First-principles data

According to optB88-vdW, CuPdSn6 (R-3, rhombohedral) (remark: doubtful: it includes the strain energy of another functional's geometry) has a formation energy per atom of -0.1 eV atom⁻¹.
According to r²SCAN, Hg2MgSeTe2 (P3m1, trigonal) has a formation energy per atom of -0.5 eV atom⁻¹.
According to GGA-PBEsol, Hg3ZnSe2Te2 (R3m, rhombohedral) has a formation energy per atom of -0.2 eV atom⁻¹.
At the HSE level, BaRhRuSn2 (P4/nmm, tetragonal) (remark: doubtful: it includes the strain energy of another functional's geometry) shows a formation energy per atom of -0.4 eV atom⁻¹.